Simulation summary

Task: estimate the SevenNet-l3i5 (machine-learned potential) result for ordered InP0.625As0.375 [Pm] (remark: without LO-TO splitting).
Answer: ω_max(Γ) 321 cm^-1

Task: estimate the Stillinger-Weber (force field) result for Zn2STe [P-4m2] (remark: without LO-TO splitting).
Answer: ω_max(Γ) 423 cm^-1

Task: estimate the r2SCAN meta-GGA result for a two-dimensional structure of hafnium(IV) telluride (remark: without LO-TO splitting).
Answer: ω_max(Γ) 184 cm^-1

Task: estimate the DFT (PBE) result for GaAlBi2 [P-4m2] (remark: without LO-TO splitting).
Answer: ω_max(Γ) 275 cm^-1

Q: What does PET-MAD-S 1.6 (machine-learned potential) give for Ba2S4Sn [Ama2] (remark: without LO-TO splitting)?
A: The ω_max(Γ) is 344 cm^-1.

Task: estimate the PET-OMat-S (machine-learned potential) result for LiMgPdCd [F-43m] (remark: without LO-TO splitting).
Answer: ω_max(Γ) 331 cm^-1

Q: What does PET-OMat-S (machine-learned potential) give for CsCu3S2 [C2/m] (remark: without LO-TO splitting)?
A: The ω_max(Γ) is 312 cm^-1.

Q: What does MACE-MPA-0 (machine-learned potential) give for BiGeS4Sb [I-4m2] (remark: without LO-TO splitting)?
A: The ω_max(Γ) is 237 cm^-1.

Q: What does PET-OMat-S (machine-learned potential) give for ZrNbCN [Pmm2] (remark: without LO-TO splitting)?
A: The ω_max(Γ) is 567 cm^-1.

Task: estimate the DFT (PBE) result for LiNaTe [P4/nmm] (remark: without LO-TO splitting).
Answer: ω_max(Γ) 352 cm^-1

Q: What does SevenNet-0 (machine-learned potential) give for ordered Sc0.5In0.5N [P4/mmm] (remark: without LO-TO splitting)?
A: The ω_max(Γ) is 445 cm^-1.

Q: What does SevenNet-0+D3(BJ) (machine-learned potential) give for gamma-GaSe [R3m] (+1% biaxial strain in the (0001) plane) (remark: without LO-TO splitting)?
A: The ω_max(Γ) is 281 cm^-1.
When unstrained GaSe (γ, R3m) is measured, the highest zone-centre phonon is 307.4 cm⁻¹ (single crystal, 298 K, A1 mode, Raman scattering).